compound; symmetry; method; remark; heat of formation [eV/atom]
Pd18Ta2Cd3Mg; I4mm, No. 107; DFT-HSE06; doubtful: it includes the strain energy of another functional's geometry; -0.55